Simulation summary

At the DFT-r2SCAN level, a neutral Al monovacancy in InAlAs2 (P-4m2, no. 115) (Al-rich) shows a defect formation energy of 4.22 eV.
At the r²SCAN+rVV10 level, PrSiC6 (P6/mmm, no. 191) shows an E_form of -0.19 eV/atom.
According to DFT-r2SCAN, NbGaGe (Cmcm, no. 63) has an E_form of -0.35 eV/atom.
At the DFT-PBEsol level, MgMo3N4 (P6_3mc, no. 186) shows an E_form of -0.60 eV/atom.
At the r²SCAN+rVV10 level, Ca20PbHgSn6As6Se18 (P31m, no. 157) shows a total magnetic moment per atom of 0.00 μB per atom.
According to r²SCAN+D4, a (0001)-oriented surface of moncheite (platinum ditelluride) has a surface energy σ of 0.23 J/m^2.
At the DFT-r2SCAN level, a (310)-oriented surface of Hf4Ir2Pd2Sn2SbAs (C2, no. 5) (remark: may be polar) shows a surface energy σ of 1.89 J/m^2.
According to r²SCAN+rVV10, Na4TiTeSe3 (P2_1, no. 4) has an E_form of -1.26 eV/atom.
At the r²SCAN+U level, TiGeO3 (R-3) shows a volume per atom of 14.6 Å^3/atom.
At the DFT-HSE06 level, LiPaO3 (I41/amd) shows a calculated VBM–CBM gap of 4.16 eV.
At the DFT-r2SCAN level, Ta5Nb2Te (P4/nmm, no. 129) shows an E_form of -0.12 eV/atom.
At the DFT-r2SCAN level, CaLu3BiSi3O13 (P-3) shows a calculated VBM–CBM gap of 4.52 eV.
According to r²SCAN+rVV10, Ag10Te (P-3, no. 147) has a ρ of 9.51 g/cm^3, an energy relative to competing phases of 27 meV per atom, a cohesive energy per atom of 3.10 eV/atom and a Fermi-level density of states of 0.22 per eV per atom.
At the DFT-r2SCAN level, BaPd2Zn2 (I4/mmm, no. 139) shows a ρ of 7.53 g/cm^3, an energy relative to competing phases of 58 meV per atom, a cohesive energy per atom of 3.16 eV/atom and a Fermi-level density of states of 0.34 per eV per atom.
At the r²SCAN+rVV10 level, the (010) surface of Zn3GeTe5 (P1) shows a surface energy σ of 0.47 J/m^2.
According to r²SCAN+rVV10, CsBa6ScRu4O18 (P-3m1) has a volume per atom of 15.9 Å^3/atom.
At the DFT-r2SCAN level, LiMg2Al2PTe4 (P2_1, no. 4) shows a ρ of 3.72 g/cm^3 and a cohesive energy per atom of 3.33 eV/atom.
At the r²SCAN+rVV10 level, a (010)-oriented surface of BiHf7Si7BO32 (Pmm2, no. 25) shows a surface energy σ of 1.36 J/m^2.
According to DFT-r2SCAN, vanadium aluminum carbide MAX phase (P6_3/mmc, no. 194) has a ρ of 4.95 g/cm^3, an energy relative to competing phases of -43 meV per atom, a cohesive energy per atom of 5.73 eV/atom and a Fermi-level density of states of 0.59 per eV per atom. In experiments on it, the density is 4.8 g/cm³ (211 MAX phase).
At the DFT-r2SCAN level, CuTaO3 (C2/m, no. 12) shows a G-modulus of 32 GPa and an E of 81 GPa.
At the DFT-r2SCAN level, the (233) surface of FeCoB (Ima2) shows a surface energy σ of 2.77 J/m^2.
According to RPBE, a (110)-oriented surface of Zr3Ru4Bi (Im-3m, no. 229) (remark: on the ZrRu side of (110), next to Ru and Zr) has a ΔE‡(N2* dissociation, RPBE) of 0.72 eV, a transition-state energy ETS for dissociative adsorption of N2 with the RPBE functional of 0.06 eV and an E_ads(dissociated N2, adjacent fragments, RPBE) of -1.19 eV.
According to DFT-r2SCAN, GdBeAlO4 (Pnma, no. 62) has an E_form of -3.32 eV/atom.
According to DFT-r2SCAN, MoSi2N4 (P6_3/mmc, no. 194) has a bulk modulus of 109 GPa.
At the DFT-r2SCAN level, Hf3ZrC4 (Cmmm, no. 65) shows a bulk modulus of 242 GPa.
At the DFT-r2SCAN level, a (100)-oriented surface of HfTa3Si2 (Cmmm, no. 65) shows an E_vac − EF of 4.48 eV.
At the DFT-HSE06 level, Ca12Al14O33 (I-4) shows a calculated VBM–CBM gap of 3.17 eV. Experimentally, Ca12Al14O33 (C12A7, I-43d) has a band gap of 7.0 eV.
At the r²SCAN+rVV10, against HSE06's band edges level, interstitial H in MgCdSi2As4 (I-4, no. 82) shows a donor CTL below the CB minimum of 0.89 eV, an acceptor energy level EA measured from the top of the valence band of 0.98 eV, an energy separation between the deepest defect level and the nearest band edge of 0.89 eV and a defect formation energy of interstitial hydrogen in the +1 charge state for EF at the top of the valence band of 0.81 eV.
At the HSEsol level, CuZrNS (R-3m, no. 166) shows a calculated lowest direct bandgap of 1.65 eV, a ρ of 5.99 g/cm^3 and an energy relative to competing phases of 39 meV per atom.
At the r²SCAN+rVV10 level, a (10-13)-oriented surface of Zn2SI2 (P3m1, no. 156) shows a surface energy σ of 0.24 J/m^2.
According to r²SCAN+rVV10, Li3AsSe4 (I-42m, no. 121) has a bulk modulus of 30 GPa.
At the DFT-r2SCAN level, the (20-21) surface of ScMoGe (P-62m) (remark: perhaps lowered by a distortion) shows a surface energy σ of 1.69 J/m^2.